First-principles data

| Formula | System | Functional | Remark | Maximum displacement of oxygen atoms from their ideal sites [angstrom] |
|---|---|---|---|---|
| Ruddlesden-Popper Sr<sub>5</sub>Ti<sub>4</sub>O<sub>13</sub> with 2 Sr replaced by Pb per 2 formula units | lowest arrangement found, stress-free, space group P-1 | r²SCAN+rVV10 | not checked against measurements | 0.37 |